Calculated properties

Crystal	Space group	System	Method	Remark	Result	observed
Zr₂CN	P4/mmm, tetragonal	Hf substituting for Zr (Hf_Zr) (next to 5 C and 1 N), 8.33% Hf substitution	r2SCAN meta-GGA	-	a-axis length 3.282 Å; lattice parameter c 13.97 Å; mean dopant–neighbour distance over the 6 closest atoms 2.320 Å; relative change in mean atomic volume -0.451 %	-
graphite (carbon)	P6₃/mmc, hexagonal	neutral interstitial F atom (Fᵢ), 48-atom supercell, elemental reference states	vdW-DF-C09	doubtful: it includes the strain energy of another functional's geometry	defect formation enthalpy ΔH_f 0.11 eV	-
PdNiSi₂	Pmn2₁, orthorhombic	(100) surface plane, slab thickness = 8.5 Å	DFT (PBE)	-	average nearest-neighbor distance 2.315 Å; z_max − z_min of the slab's atomic positions 6.716 Å; minimum atomic pair distance r_min 2.230 Å	-
Hg₂STe	R3m, rhombohedral	Sb substituting for S (Sb_S), 1-in-7 replacement	DFT (PBEsol)	-	density of states N(E) averaged over approximately E_F ± 0.4 eV 0.240 states/eV per atom	-
ScGaO₃	R3̄, rhombohedral	(112̄0) surface plane, slab thickness = 7.8 Å	SevenNet-l3i5 (machine-learned potential)	-	surface energy 1.21 J/m2	-
Sn₃SiO₈	Immm, orthorhombic	-	rigid-ion Morse (force field)	-	volume 11.1 Å3/atom	-
wurtzite H₄NF	-	C substituting for N (C_N), 1-in-6 replacement	WC	-	substitution energy E_sub 5.27 eV	-
wurtzite cadmium(II) oxide	-	ε_biaxial = -1%, strain plane (0001)	DFT (PBEsol)	-	a-axis length 3.601 Å	-
In₂GaSbAs₂	P3m1, trigonal	(112̄0) surface plane, slab thickness = 6.6 Å	PET-MAD-S 1.6+D3(BJ) (machine-learned potential)	-	surface energy 0.72 J/m2	-
W₂Mo	I4/mmm, tetragonal	(001) surface plane, slab thickness = 9.4 Å	BLYP	-	theoretical band-gap energy 0.00 eV	-
Sr2MgWO6	I4/m	(100) surface, 11.0 Å film	DFT-LDA	-	ionization potential 5.77 eV	-
rhombohedral bismuth	-	(0001) surface plane, slab thickness = 11.6 Å	r2SCAN meta-GGA	doubtful	work function φ 4.14 eV	Bi (R-3m): work function 4.17 eV (contact potential)
Sn3Si3C2Ge4	Pmm2	As substituting for Ge (site 4 of 4), 25% As	PBE+D3(BJ)	-	density of states N(E) averaged over approximately E_F ± 0.4 eV 0.261 states/eV per atom	-
lithium zirconium nitride	P3̄m1, trigonal	(101̄1) surface plane, slab thickness = 10.0 Å	HSE06@PBE	-	E_vac − E_CBM 1.81 eV	-
matlockite-type SrFBr	P4/nmm	(100) surface, 10.5 Å film	HSE06@PBE	-	E_vac − E_CBM 1.31 eV	-
PtSeTe	P3̄m1, trigonal	(101̄0) surface plane, slab thickness = 17.0 Å	PET-OMAD-S (machine-learned potential)	-	surface energy 0.75 J/m2	-